DFT results

crystal & space group & system & functional & electron affinity (EA) [eV] \\
\hline
potassium hexafluorotitanate & P-3m1, No. 164 & (0001) facet, outermost layer K, subsurface 3 F, from the bulk band edges & HSE06 & 2.46 \\
Mg$_{14}$CdZnO$_{16}$ & Pmmm, No. 47 & (001) facet, outermost layer Mg$_4$O$_4$, subsurface Mg$_4$O$_4$ and Mg$_4$O$_4$, from the bulk band edges & HSE06 & 0.61 \\
RbLi6(BO3)2F & Pnma & (010) surface, ending in Li over O, from the bulk band edges & HSE06 & -0.16 \\
Ba2ZnAs2 & Ibam & (010) surface, ending in Ba over As, from the bulk band edges & r2SCAN+rVV10 & 1.96 \\
Zn$_2$ScSbO$_6$ & R3, No. 146 & (11-20) facet, outermost layer O, subsurface O and O, from the bulk band edges & r2SCAN & 4.15 \\
Na$_2$Mg$_2$NiH$_6$ & Pnma, No. 62 & (100) facet, outermost layer 2 H, subsurface Na, from the bulk band edges & r2SCAN & 1.45 \\
Ca$_2$NbN$_3$ & C2/c, No. 15 & (20-1) facet, outermost layer N, subsurface Ca$_2$NbN, from the bulk band edges & HSE06 & 1.83 \\
NiFeO(PO4) & Pnma & (001) surface, ending in 2 O over Fe, from the bulk band edges & r2SCAN+U & 4.50 \\